[HSE06] Ga₄Se₃ (Pnnm): calculated band gap = 1.1 eV
[r2SCAN+rVV10] ordered Ga₀.₂₅Al₀.₇₅P (P4̄3m): volume = 20 Å³/atom
[HSE06] melilite-type BeCa₂Si₂O₇: calculated band gap = 6.9 eV
[r2SCAN+rVV10] chalcopyrite ZnSiAs2 (I-42d), temperature: 900: lattice thermal conductivity in its best direction at 900 K by the Boltzmann equation in r2SCAN = 6.48 W/(m K), mean lattice thermal conductivity with one isotope of each element at 900 K by the Boltzmann equation in r2SCAN = 6.34 W/(m K), share of the heat-carrying phonons' scattering that is by four-phonon collisions at 900 K by the Boltzmann equation in r2SCAN = 24.4 %, free path beyond which half of the heat is carried at 900 K by the Boltzmann equation in r2SCAN = 78.1 nm, lattice thermal conductivity along a at 900 K by the Boltzmann equation in r2SCAN = 6.48 W/(m K), lattice thermal conductivity along b at 900 K by the Boltzmann equation in r2SCAN = 6.48 W/(m K)
[Boltzmann equation in r2SCAN] Ga₂SiO₅ (Pnnm): share of the lattice thermal conductivity that is tunnelling between modes at 300 K by the Boltzmann equation in r2SCAN = 9.86 %, ratio of the best direction's lattice thermal conductivity to the worst's at 300 K by the Boltzmann equation in r2SCAN = 1.72, lattice thermal conductivity in its worst direction at 300 K by the Boltzmann equation in r2SCAN = 3.82 W/(m K), mean width of the phonons, as a share of their frequency, in r2SCAN at 300 K = 2.8 %, mean lattice thermal conductivity in r2SCAN at 300 K = 5.42 W/(m K)
[r2SCAN+DMFT at 600 K with a fixed double counting] Co₂FeMn (Fm3̄m), double counting: fixed, bands: r2scan, kelvin: 600, wavelength: 5000: paramagnet's gap in DMFT's optics = 0.0 eV, reflectance at 5000 nm by DMFT = 85 %, absorption coefficient at 5000 nm by DMFT = 30.1 per μm, weight of the conductivity under 0.5 eV by DMFT, as a share of the bands' = 46 %, solar absorptance of a flat surface by DMFT = 29.7 %, daylight transmittance of a metal's 10 nm film by DMFT = 18 %
[PBEsol] Mn₂As (P4/nmm): phonon-limited resistivity at 300 K along the best direction = 130.24 μΩ cm, size of the mean spin polarisation of a current that phonons alone scatter = 0.00 %, largest spin polarisation along any direction of a current that phonons alone scatter = 0.00 %
[r2SCAN+rVV10] Zr3BiTe (P21/m): magnetic moment = 0.0 μB/atom